{"compound": "Nb2Rh", "space_group": "I4/mcm", "method": "r2SCAN+D3(BJ)-ATM", "density of states within about 0.2 eV of the Fermi energy [states/eV per atom]": 0.767}
{"compound": "Y2CdCu3", "space_group": "P4mm", "method": "PBEsol", "ρλ figure of merit for basal-plane transport [10⁻¹⁶ Ω m²]": 19.39, "ρλ along the c-axis [10⁻¹⁶ Ω m²]": 44.53, "Poisson's ratio (Voigt–Reuss–Hill average)": 0.338, "longitudinal wave speed c_L in a polycrystal [km/s]": 4.181, "v_t (polycrystal) [km/s]": 2.069, "Debye temperature Θ_D from the average sound velocity [K]": 261.6}
{"compound": "B2 RuAl", "space_group": "Pm-3m", "system": "+1.5% biaxial strain in the (110) plane", "method": "PET-MAD-S 1.6 (machine-learned potential)", "strain energy E_s [meV/atom]": 6.861, "⟨σ_∥⟩ (tension positive) [GPa]": 5.342}
{"compound": "SrCuYS3", "space_group": "Cmcm", "method": "HSE06", "calculated smallest valence-to-conduction band gap at the same k-point [eV]": 2.516}
{"compound": "MgLaNi2As2", "space_group": "P-3m1", "method": "r2SCAN", "formation energy per atom [eV/atom]": -0.86}
{"compound": "BaSr2Cu6Al3", "space_group": "C2/m", "method": "r2SCAN+D3(BJ)-ATM", "mixing enthalpy with respect to R-3m BaCu2Al and R-3m SrCu2Al [meV/atom]": 3.854}
{"compound": "Sn3TaSe6Te2", "space_group": "P2/m", "method": "rev-vdW-DF2", "average volume per atom [Å^3/atom]": 28.0}
{"compound": "AlB4N5", "space_group": "R3m", "system": "at 10 GPa", "method": "r2SCAN", "average volume per atom [Å^3/atom]": 6.6}
{"compound": "PtRh3", "space_group": "Cmmm", "method": "LDA", "average volume per atom [Å^3/atom]": 13.6}
{"compound": "RbRhTe2", "space_group": "R-3m", "method": "PBEsol", "formation energy per atom [eV/atom]": -0.60}
{"compound": "Al2PSbO8", "space_group": "Cmmm", "method": "LDA", "remark": "doubtful: it includes the strain energy of another functional's geometry", "formation energy per atom [eV/atom]": -2.65}
{"compound": "Y2AlInO6", "space_group": "Cm", "method": "PET-MAD-S 1.6 (machine-learned potential)", "average volume per atom [Å^3/atom]": 12.8}